Ge (Fd-3m) with As on 1.85% of the Ge sites (8.1×10²⁰ cm⁻³), periodic array of neutral dopants, at the undoped r2SCAN lattice, no spin-orbit coupling, conduction band edge taken at L
functional: LAK on r2SCAN geometries
remark: the same calculation in HSE06 missed its lab check
optical band gap widening of the undoped host with the same number of electrons in the rigid-band model: 0.397 eV
m*_opt (undoped host, rigid bands, same electron concentration): 0.188 m_e
unscreened plasma energy E_p for an equal density of conduction electrons in the frozen band structure of the undoped crystal: 2.44 eV

GaAs (F-43m) with Zn replacing 3.7% of the Ga atoms (8.1×10²⁰ cm⁻³), periodic array of neutral dopants, at the undoped r2SCAN lattice, no spin-orbit coupling
functional: TASK on r2SCAN geometries
remark: the same calculation in HSE06 missed its lab check
optical band gap widening: 0.421 eV
optical m* for p-type carriers: 0.409 m_e
unscreened plasma energy ħω_p: 1.66 eV

InAs (F-43m) with Mg on 1.56% of the In sites (2.8×10²⁰ cm⁻³), periodic array of neutral dopants, at the undoped r2SCAN+rVV10 lattice, no spin-orbit coupling
functional: LAK on r2SCAN geometries
remark: the same calculation in HSE06 missed its lab check
Burstein–Moss shift of the undoped host at the same hole concentration in the rigid-band approximation: 0.239 eV
plasma effective mass of holes (undoped host, rigid bands, same carrier density): 0.482 m_e
unscreened plasma energy E_p for an equal density of holes in the frozen band structure of the undoped crystal: 0.891 eV

InGaZnO4 (space group R3m) doped with 3.1×10²¹ cm⁻³ Ta on 25% of the Zn sites, crystal with Ga and Zn in separate layers, periodic array of neutral dopants, at the undoped r2SCAN lattice, site symmetry m, no spin-orbit coupling
functional: r²SCAN
remark: the same calculation in HSE06 missed its lab check; another form is close in energy, and other methods may prefer it
optical band gap widening of the undoped host with the same number of electrons in the rigid-band model: 2.686 eV
m*_opt (undoped host, rigid bands, same electron concentration): 0.797 m_e
unscreened plasma energy E_p for an equal density of conduction electrons in the frozen band structure of the undoped crystal: 3.26 eV

InAs (F-43m) with Sn replacing 1.56% of the In atoms (2.8×10²⁰ cm⁻³), periodic array of neutral dopants, at the undoped r2SCAN+rVV10 lattice, no spin-orbit coupling
functional: TASK on r2SCAN geometries
remark: the same calculation in HSE06 missed its lab check
optical band gap widening of the undoped host with the same number of electrons in the rigid-band model: 1.230 eV
m*_opt (undoped host, rigid bands, same electron concentration): 0.255 m_e
unscreened plasma energy E_p for an equal density of conduction electrons in the frozen band structure of the undoped crystal: 1.23 eV

InP (F-43m) with Si on 3.7% of the P sites (7.3×10²⁰ cm⁻³), periodic array of neutral dopants, at the undoped r2SCAN+rVV10 lattice, no spin-orbit coupling
functional: r²SCAN
remark: the same calculation in HSE06 missed its lab check
Burstein–Moss shift of the undoped host at the same hole concentration in the rigid-band approximation: 0.359 eV
plasma effective mass of holes (undoped host, rigid bands, same carrier density): 0.517 m_e
unscreened plasma energy E_p for an equal density of holes in the frozen band structure of the undoped crystal: 1.39 eV

GaAs (F-43m) with S replacing 3.7% of the As atoms (8.1×10²⁰ cm⁻³), periodic array of neutral dopants, at the undoped r2SCAN lattice, no spin-orbit coupling
functional: TASK on r2SCAN geometries
remark: the same calculation in HSE06 missed its lab check; the sampled k-points may miss some valleys
absorption-edge blueshift for the pristine host with as many added electrons and a uniform compensating background: 0.741 eV
electron optical effective mass (undoped host, same electron concentration, jellium background): 0.213 m_e
unscreened free-carrier plasma energy of the undoped crystal with as many electrons and a uniform neutralising background: 2.29 eV

crystalline germanium (Fd-3m) with 6.8×10²⁰ cm⁻³ of gallium impurities occupying 1.56% of the lattice sites, periodic array of neutral dopants, at the undoped r2SCAN lattice, no spin-orbit coupling, conduction band edge taken at L
functional: LAK on r2SCAN geometries
remark: the same calculation in HSE06 missed its lab check
optical band gap widening: 0.550 eV
optical m* for p-type carriers: 0.296 m_e
unscreened plasma energy ħω_p: 1.78 eV

InGaZnO4 (R3m) with Si on 11.1% of the In sites (1.4×10²¹ cm⁻³), crystal with Ga and Zn in separate layers, periodic array of neutral dopants, at the undoped r2SCAN lattice, no spin-orbit coupling
functional: TASK on r2SCAN geometries
remark: the same calculation in HSE06 missed its lab check
optical band gap widening of the undoped host with the same number of electrons in the rigid-band model: 1.265 eV
m*_opt (undoped host, rigid bands, same electron concentration): 0.476 m_e
unscreened plasma energy E_p for an equal density of conduction electrons in the frozen band structure of the undoped crystal: 1.99 eV

InP (F-43m) with Te replacing 3.12% of the P atoms (6.1×10²⁰ cm⁻³), periodic array of neutral dopants, at the undoped r2SCAN+rVV10 lattice, no spin-orbit coupling
functional: TASK on r2SCAN geometries
remark: the same calculation in HSE06 missed its lab check; the sampled k-points may miss some valleys
absorption-edge blueshift for the pristine host with as many added electrons and a uniform compensating background: 0.792 eV
electron optical effective mass (undoped host, same electron concentration, jellium background): 0.281 m_e
unscreened free-carrier plasma energy of the undoped crystal with as many electrons and a uniform neutralising background: 1.73 eV

C2/m β-Ga2O3 with 8.33% Nb-for-Ga substitution (3.2×10²¹ dopants per cm³), periodic array of neutral dopants, site beside 6 O, at the undoped r2SCAN lattice, site symmetry m, no spin-orbit coupling
functional: r²SCAN
remark: the same calculation in HSE06 missed its lab check; dopant states pin the Fermi level, so the carrier count is an estimate
optical band gap widening of the undoped host with the same number of electrons in the rigid-band model: 0.797 eV
m*_opt (undoped host, rigid bands, same electron concentration): 0.382 m_e
unscreened plasma energy E_p for an equal density of conduction electrons in the frozen band structure of the undoped crystal: 1.44 eV

GaAs (F-43m) with Be replacing 3.7% of the Ga atoms (8.1×10²⁰ cm⁻³), periodic array of neutral dopants, at the undoped r2SCAN lattice, no spin-orbit coupling
functional: TASK on r2SCAN geometries
remark: the same calculation in HSE06 missed its lab check
optical band gap widening: 0.481 eV
optical m* for p-type carriers: 0.411 m_e
unscreened plasma energy ħω_p: 1.65 eV

crystalline germanium (Fd-3m) with 8.1×10²⁰ cm⁻³ of boron impurities occupying 1.85% of the lattice sites, periodic array of neutral dopants, at the undoped r2SCAN lattice, no spin-orbit coupling, conduction band edge taken at L
functional: r²SCAN
remark: the same calculation in HSE06 missed its lab check
Burstein–Moss shift of the undoped host at the same hole concentration in the rigid-band approximation: 0.677 eV
plasma effective mass of holes (undoped host, rigid bands, same carrier density): 0.293 m_e
unscreened plasma energy E_p for an equal density of holes in the frozen band structure of the undoped crystal: 1.95 eV

InAs (F-43m) with Mg replacing 3.12% of the In atoms (5.6×10²⁰ cm⁻³), periodic array of neutral dopants, at the undoped r2SCAN+rVV10 lattice, no spin-orbit coupling
functional: HSE06 on r2SCAN geometries
remark: this method missed its lab check
optical band gap widening: 0.438 eV
optical m* for p-type carriers: 0.460 m_e
unscreened plasma energy ħω_p: 1.29 eV

bulk InP (F-43m) in which Si substitutes for 6.25% of the In (N_Si = 1.2×10²¹ cm⁻³), periodic array of neutral dopants, at the undoped r2SCAN+rVV10 lattice, no spin-orbit coupling
functional: r²SCAN
remark: the same calculation in HSE06 missed its lab check
optical band gap widening of the undoped host with the same number of electrons in the rigid-band model: 1.125 eV
m*_opt (undoped host, rigid bands, same electron concentration): 0.301 m_e
unscreened plasma energy E_p for an equal density of conduction electrons in the frozen band structure of the undoped crystal: 2.37 eV

GaAs (F-43m) with Te replacing 3.7% of the As atoms (8.1×10²⁰ cm⁻³), periodic array of neutral dopants, at the undoped r2SCAN lattice, no spin-orbit coupling
functional: HSE06 on r2SCAN geometries
remark: this method missed its lab check
optical band gap widening of the undoped host with the same number of electrons in the rigid-band model: 0.811 eV
m*_opt (undoped host, rigid bands, same electron concentration): 0.204 m_e
unscreened plasma energy E_p for an equal density of conduction electrons in the frozen band structure of the undoped crystal: 2.34 eV

GaN (P63mc) at a doping level of 2.7×10²¹ cm⁻³ (6.25% substitution of Ga by Sn), periodic array of neutral dopants, at the undoped r2SCAN lattice, no spin-orbit coupling
functional: TASK on r2SCAN geometries
remark: the same calculation in HSE06 missed its lab check
optical band gap widening of the undoped host with the same number of electrons in the rigid-band model: 2.227 eV
m*_opt (undoped host, rigid bands, same electron concentration): 0.603 m_e
unscreened plasma energy E_p for an equal density of conduction electrons in the frozen band structure of the undoped crystal: 2.51 eV

InP (F-43m) with Ge replacing 3.7% of the In atoms (7.3×10²⁰ cm⁻³), periodic array of neutral dopants, at the undoped r2SCAN+rVV10 lattice, no spin-orbit coupling
functional: HSE06 on r2SCAN geometries
remark: this method missed its lab check
optical band gap widening of the undoped host with the same number of electrons in the rigid-band model: 1.114 eV
m*_opt (undoped host, rigid bands, same electron concentration): 0.273 m_e
unscreened plasma energy E_p for an equal density of conduction electrons in the frozen band structure of the undoped crystal: 1.92 eV

crystalline germanium (Fd-3m) with 3.4×10²⁰ cm⁻³ of gallium impurities occupying 0.781% of the lattice sites, periodic array of neutral dopants, at the undoped r2SCAN lattice, no spin-orbit coupling, conduction band edge taken at L
functional: r²SCAN
remark: the same calculation in HSE06 missed its lab check
absorption-edge upshift ΔE (undoped host + jellium, same hole concentration p): 0.425 eV
optical effective mass of the undoped host with the same number of holes in a jellium background: 0.267 m_e
bare plasma frequency ω_p of the pristine host at equal hole density in a uniform neutralising background: 1.33 eV

GaN (P63mc) with Sn on 2.78% of the Ga sites (1.2×10²¹ cm⁻³), periodic array of neutral dopants, at the undoped r2SCAN lattice, no spin-orbit coupling
functional: r²SCAN
remark: the same calculation in HSE06 missed its lab check
optical band gap widening of the undoped host with the same number of electrons in the rigid-band model: 1.526 eV
m*_opt (undoped host, rigid bands, same electron concentration): 0.463 m_e
unscreened plasma energy E_p for an equal density of conduction electrons in the frozen band structure of the undoped crystal: 1.91 eV

InGaZnO4 (space group R3m) doped with 3.1×10²¹ cm⁻³ Ge on 25% of the Zn sites, crystal with Ga and Zn in separate layers, periodic array of neutral dopants, at the undoped r2SCAN lattice, no spin-orbit coupling
functional: LAK on r2SCAN geometries
remark: the same calculation in HSE06 missed its lab check
optical band gap widening of the undoped host with the same number of electrons in the rigid-band model: 2.670 eV
m*_opt (undoped host, rigid bands, same electron concentration): 0.780 m_e
unscreened plasma energy E_p for an equal density of conduction electrons in the frozen band structure of the undoped crystal: 3.29 eV

InAs (F-43m) with C on 1.56% of the As sites (2.8×10²⁰ cm⁻³), periodic array of neutral dopants, at the undoped r2SCAN+rVV10 lattice, no spin-orbit coupling
functional: TASK on r2SCAN geometries
remark: the same calculation in HSE06 missed its lab check
Burstein–Moss shift of the undoped host at the same hole concentration in the rigid-band approximation: 0.245 eV
plasma effective mass of holes (undoped host, rigid bands, same carrier density): 0.451 m_e
unscreened plasma energy E_p for an equal density of holes in the frozen band structure of the undoped crystal: 0.922 eV

InAs (F-43m) with Ge replacing 3.12% of the As atoms (5.6×10²⁰ cm⁻³), periodic array of neutral dopants, at the undoped r2SCAN+rVV10 lattice, no spin-orbit coupling
functional: TASK on r2SCAN geometries
remark: the same calculation in HSE06 missed its lab check
Burstein–Moss shift of the undoped host at the same hole concentration in the rigid-band approximation: 0.365 eV
plasma effective mass of holes (undoped host, rigid bands, same carrier density): 0.460 m_e
unscreened plasma energy E_p for an equal density of holes in the frozen band structure of the undoped crystal: 1.29 eV

crystalline germanium (Fd-3m) with 6.8×10²⁰ cm⁻³ of thallium impurities occupying 1.56% of the lattice sites, periodic array of neutral dopants, at the undoped r2SCAN lattice, no spin-orbit coupling, conduction band edge taken at L
functional: LAK on r2SCAN geometries
remark: the same calculation in HSE06 missed its lab check
Burstein–Moss shift of the undoped host at the same hole concentration in the rigid-band approximation: 0.589 eV
plasma effective mass of holes (undoped host, rigid bands, same carrier density): 0.296 m_e
unscreened plasma energy E_p for an equal density of holes in the frozen band structure of the undoped crystal: 1.78 eV